| Formula | Space group | System | Method | Average DOS within approximately ±0.4 eV of the Fermi level [states/eV per atom] |
|---|---|---|---|---|
| LaZn₂Al₂ intermetallic | I4/mmm | neutral zinc-on-lanthanum antisite defect, calculated in a cell of 25 atoms | EV93 | 0.342 |